DFT results

Task: estimate the r2SCAN+rVV10 result for PdCo₂La₆ (space group P3̄1m, no. 162).
Answer: atomic volume 31.9 Å^3/atom

Task: estimate the DFT (r2SCAN) result for W₅Ta₃ (space group Im3̄m, no. 229).
Answer: atomic volume 16.5 Å^3/atom

Task: estimate the SevenNet-l3i5 (machine-learned potential) result for Ir₃Se₂Te₄ (space group C2/m, no. 12).
Answer: atomic volume 23.0 Å^3/atom

Task: estimate the BLYP result for In₂Mg₂Ca₃ (space group Immm, no. 71).
Answer: atomic volume 30.4 Å^3/atom

Task: estimate the PET-OMat-S (machine-learned potential) result for Zr4Zn2In5 (space group P2/m).
Answer: atomic volume 21.3 Å^3/atom

Q: What does MACE-MPA-0 (machine-learned potential) give for Pt₃Pd₃FeCr (space group Amm2, no. 38)?
A: The atomic volume is 15.0 Å^3/atom.

Task: estimate the DFT (r2SCAN) result for AlBaAsPO₈ (space group P3m1, no. 156).
Answer: atomic volume 14.2 Å^3/atom

Task: estimate the DFT (r2SCAN) result for ordered YCdAl₀.₅Ga₀.₅ (space group Amm2, no. 38).
Answer: atomic volume 22.6 Å^3/atom

Task: estimate the hybrid DFT (HSE06) result for GaInAgNaTe₄ (space group I4̄, no. 82).
Answer: atomic volume 34.2 Å^3/atom

Task: estimate the DFT (PBEsol) result for SnSSe (space group F-43m).
Answer: atomic volume 24.8 Å^3/atom

Q: What does DFT (PBEsol) give for PtPd₃Si₈ (space group C2/m, no. 12)?
A: The atomic volume is 15.6 Å^3/atom.

Task: estimate the DFT (r2SCAN) result for ordered CaRu₂BSn₀.₅Si₁.₅ (space group I4mm, no. 107).
Answer: atomic volume 15.8 Å^3/atom

Task: estimate the rev-vdW-DF2 result for ZrW2MoSe8 (space group Pmm2).
Answer: atomic volume 21.5 Å^3/atom

Task: estimate the DFT (r2SCAN) result for SnPb₅Se₄S₂ (space group P2/m, no. 10).
Answer: atomic volume 28.2 Å^3/atom

Q: What does BLYP give for GaLaTeSe (space group Pm, no. 6)?
A: The atomic volume is 30.9 Å^3/atom.

Task: estimate the DFT (r2SCAN) result for Bi₂Ni (space group Pa3̄, no. 205).
Answer: atomic volume 23.3 Å^3/atom

Q: What does DFT (r2SCAN) give for ordered Zn₀.₂₅Cd₀.₅Hg₀.₂₅Te (space group P4̄2m, no. 111)?
A: The atomic volume is 33.5 Å^3/atom.

Task: estimate the PBEsol+U result for Rb2TlFeO4 (space group I-4) (remark: not the ground state).
Answer: atomic volume 18.5 Å^3/atom

Q: What does DFT (PBEsol) give for Ag₁₀ScMg (space group Imm2, no. 44)?
A: The atomic volume is 17.1 Å^3/atom.

Q: What does hybrid DFT (HSE06) give for YSrO₄ (space group C2/m, no. 12) (remark: doubtful: it relaxed to a cell whose proportions differ from the given one's by over 8%)?
A: The atomic volume is 15.4 Å^3/atom.

Q: What does MACE-MPA-0 (machine-learned potential) give for YCu2Si2 (space group Fmmm)?
A: The atomic volume is 16.0 Å^3/atom.

Task: estimate the DFT (r2SCAN) result for AlScGe (space group C2/m, no. 12).
Answer: atomic volume 18.0 Å^3/atom

Task: estimate the r2SCAN+D4 result for ordered Cd₀.₅Zn₀.₅S₀.₇₅Se₀.₂₅ (space group R3m, no. 160).
Answer: atomic volume 22.9 Å^3/atom

Task: estimate the hybrid DFT (HSE06) result for MnFe₅GeGa (space group Amm2, no. 38) (remark: doubtful).
Answer: atomic volume 13.5 Å^3/atom